First-principles data

[HSEsol] monoclinic Mg16Cd7GeTe8Se16 (space group Pm): calculated E_g^SOC = 1.79 eV, volumetric mass density = 4.27 g/cm³, decomposition energy (negative if stable) = 77 meV/atom
[r²SCANh] orthorhombic Cu9Al27BiAs17Se18 (space group Pmm2): calculated E_g^SOC = 1.88 eV, volumetric mass density = 4.33 g/cm³, decomposition energy (negative if stable) = 28 meV/atom
[r²SCANh] monoclinic TlGa15Ge8S8 (space group C2): calculated E_g^SOC = 1.51 eV, volumetric mass density = 4.84 g/cm³, decomposition energy (negative if stable) = 38 meV/atom
[HSEsol] rhombohedral Cu12Nb4Te15S (space group R3m): calculated E_g^SOC = 1.39 eV, volumetric mass density = 6.28 g/cm³, decomposition energy (negative if stable) = 6 meV/atom
[r²SCANh] Mg16TiSn15O48 (space group R3): calculated E_g^SOC = 4.58 eV, volumetric mass density = 5.57 g/cm³, decomposition energy (negative if stable) = 15 meV/atom
[r²SCANh] PbMg28Cd2ZnO32 (space group I4/mmm): calculated E_g^SOC = 3.36 eV, volumetric mass density = 4.45 g/cm³, decomposition energy (negative if stable) = 93 meV/atom
[r²SCANh] triclinic LiAg7Ga8O16 (space group P1): calculated E_g^SOC = 1.64 eV, volumetric mass density = 6.17 g/cm³, decomposition energy (negative if stable) = 75 meV/atom
[r²SCANh] Mg40CdZn7N32 (space group Imm2): calculated E_g^SOC = 1.97 eV, volumetric mass density = 3.39 g/cm³, decomposition energy (negative if stable) = 111 meV/atom
[DFT-HSE06] trigonal Sr7PbTa32O88 (space group P312): calculated E_g^SOC = 4.30 eV
[DFT-HSE06] trigonal Ba7GeTa32O88 (space group P312): calculated E_g^SOC = 4.12 eV
[r²SCANh] Cu16Cd8GeSi7Se24S8 (space group Cm): calculated E_g^SOC = 1.47 eV, volumetric mass density = 5.21 g/cm³, decomposition energy (negative if stable) = 6 meV/atom
[HSE06+D3] B32AsN31 (space group Imm2): calculated E_g^SOC = 4.10 eV, volumetric mass density = 2.45 g/cm³, decomposition energy (negative if stable) = 124 meV/atom
[r²SCANh] monoclinic In7GaSi8O28 (space group C2): calculated E_g^SOC = 4.66 eV, volumetric mass density = 5.00 g/cm³, decomposition energy (negative if stable) = 11 meV/atom
[r²SCANh] monoclinic In32O47Se (space group C2): calculated E_g^SOC = 1.82 eV, volumetric mass density = 7.28 g/cm³, decomposition energy (negative if stable) = 51 meV/atom
[DFT-HSE06] triclinic BaPb2(SO4)3 (space group P1): calculated E_g^SOC = 5.25 eV
[r²SCANh] Mg3Zn12SiSe16 (space group I-4m2): calculated E_g^SOC = 0.94 eV, volumetric mass density = 4.68 g/cm³, decomposition energy (negative if stable) = 86 meV/atom
[HSEsol] tetragonal CaMg8Hg15Cd8S32 (space group I-4): calculated E_g^SOC = 1.74 eV, volumetric mass density = 5.51 g/cm³, decomposition energy (negative if stable) = 31 meV/atom
[HSEsol] triclinic CaMg7Cd8Te8Se8 (space group P1): calculated E_g^SOC = 1.61 eV, volumetric mass density = 4.71 g/cm³, decomposition energy (negative if stable) = 84 meV/atom
[r²SCAN's bands with HSE06's correction to the gap (with spin-orbit coupling)] MgCdSe2 (space group P-4m2), temperature: 300, carriers: electrons, doping: 19: calculated E_g^SOC = 2.38 eV
[r²SCANh] monoclinic TlAg7Ga8O16 (space group C2/m): calculated E_g^SOC = 1.94 eV, volumetric mass density = 7.60 g/cm³, decomposition energy (negative if stable) = 28 meV/atom
[DFT-HSE06] monoclinic La15InMo8O48 (space group Cm): calculated E_g^SOC = 5.01 eV, volumetric mass density = 5.36 g/cm³, decomposition energy (negative if stable) = 77 meV/atom
[HSEsol] triclinic Mg7Cd8ZnTe8Se8 (space group P1): calculated E_g^SOC = 1.36 eV, volumetric mass density = 4.87 g/cm³, decomposition energy (negative if stable) = 75 meV/atom
[DFT-HSE06] SrCa15Al24O52 (space group R3m): calculated E_g^SOC = 5.37 eV
[DFT-HSE06] Bi8In3Nb4SbO28 (space group P2/m): calculated E_g^SOC = 1.25 eV, volumetric mass density = 7.95 g/cm³
[DFT-HSE06] monoclinic Zr24W7MoN48 (space group Cm): calculated E_g^SOC = 2.57 eV
[DFT-HSE06] monoclinic In24SbAs7O56 (space group C2): calculated E_g^SOC = 2.51 eV
[DFT-HSE06] tetragonal Ba3SrZr4O12 (space group I4/mmm): calculated E_g^SOC = 4.71 eV
[DFT-HSE06] triclinic Hf15SnO32 (space group P1): calculated E_g^SOC = 5.31 eV
[DFT-HSE06] monoclinic Gd7YNb8O32 (space group C2): calculated E_g^SOC = 5.24 eV
[r²SCANh] Be16Te7SeS8 (space group I-4): calculated E_g^SOC = 3.03 eV, volumetric mass density = 4.00 g/cm³, decomposition energy (negative if stable) = 72 meV/atom
[HSEsol] tetragonal Al32Si15CTe16 (space group P-4): calculated E_g^SOC = 1.25 eV, volumetric mass density = 3.42 g/cm³, decomposition energy (negative if stable) = 55 meV/atom
[DFT-HSE06] orthorhombic PbZn11Ti24O60 (space group Imm2): calculated E_g^SOC = 3.75 eV